Simulation summary

* the gas-phase dissociative ionization e⁻ + Pd(PMe3) → Pd + PMe3⁺ + 2 e⁻: PBE0-D3(BJ)//ωB97X-D3(BJ) (remark: not checked against measurements) thermochemical threshold energy at 0 K 9.68 eV
* the gas-phase ion-pair formation e⁻ + ClF3 → ClF2⁺ + F⁻ + e⁻: ωB97M-V//ωB97X-D3(BJ) (remark: not checked against measurements) thermochemical threshold energy at 0 K 9.37 eV
* hexagonal TaB2 (tantalum diboride) (space group P6/mmm, No. 191), hydrogen trapped by the tantalum vacancy, H in 1-fold B coordination: RPBE on rescaled r2SCAN geometries (remark: not checked against measurements; the real crystal is probably full of vacancies, unlike this ideal one) binding energy of interstitial H to the vacancy (positive if they attract, without zero-point energy) 1.07 eV, binding energy of interstitial H to the vacancy (positive if they attract, with zero-point energy from r2SCAN) 1.09 eV
* HfO2(-111) (monoclinic, hydroxylated, 2.3 terminal OH nm⁻² + 2.3 bridging OH nm⁻²), C atom (in C6H18N3Zr; bonded to 3 H and N; one of 6 alike) of the adsorbed product of the step O-H* + Zr(NMe2)4 → O-Zr(NMe2)3* + HNMe2, areal coverage of 0.76 per square nanometer: PBEsol ΔSCF on r2SCAN+rVV10 geometries (remark: its lab check passed, but had no case like this; the product may have lower forms) core-level C 1s binding energy (from the vacuum level of the adsorbate-free surface, calibrated to one measured line) 290.68 eV